Simulation summary

| crystal | symmetry | case | functional | remark | workfunction [eV] |
|---|---|---|---|---|---|
| Mn2Fe5Al | I4/mmm | (100) surface, 3.9 Å film | PBEsol+SOC | doubtful | 4.8 |